We ran PBEsol on Sc₃Ni₂Ga (P4/mmm) and found that its lowest optical phonon frequency at Γ (imaginary shown as negative) is 99.48 cm^-1.

When Nb₄SnC₂P (P-6m2) is calculated with SevenNet-l3i5 (machine-learned potential), the lowest optical phonon frequency at Γ (imaginary shown as negative) is 66.09 cm^-1.

We ran EAM (force field) on Mg5Ni (P4/mmm) (remark: doubtful: it relaxed to a cell whose proportions differ from the given one's by over 8%) and found that its lowest optical phonon frequency at Γ (imaginary shown as negative) is 78.94 cm^-1.

We ran MACE-MPA-0 (machine-learned potential) on Sc4Rh2CuZn (R-3m) and found that its lowest optical phonon frequency at Γ (imaginary shown as negative) is 67.19 cm^-1.

We ran PET-OMAD-S (machine-learned potential) on ZrRhAu (I4mm) and found that its lowest optical phonon frequency at Γ (imaginary shown as negative) is 112.0 cm^-1.

When W₂Fe₃P (P6₃/mmc) is calculated with SevenNet-0 (machine-learned potential), the lowest optical phonon frequency at Γ (imaginary shown as negative) is -76.47 cm^-1.

When ZrNiSi (Imm2) is calculated with PET-OMat-S (machine-learned potential), the lowest optical phonon frequency at Γ (imaginary shown as negative) is 100.4 cm^-1.

We ran PBEsol on Ag₃InSn₂ (Cmcm) and found that its lowest optical phonon frequency at Γ (imaginary shown as negative) is 32.98 cm^-1.

We ran MACE-MPA-0 (machine-learned potential) on Nb₄V₂C₃ (P31m) and found that its lowest optical phonon frequency at Γ (imaginary shown as negative) is 153.8 cm^-1.

When RbLiWO₄ (I-4) is calculated with PBEsol, the lowest optical phonon frequency at Γ (imaginary shown as negative) is 65.33 cm^-1.

We ran MACE-MPA-0 (machine-learned potential) on La₃P₂S (P-3m1) and found that its lowest optical phonon frequency at Γ (imaginary shown as negative) is 75.04 cm^-1.

When Ti2Nb2C3N (R-3m) is calculated with PBEsol, the lowest optical phonon frequency at Γ (imaginary shown as negative) is 144.3 cm^-1.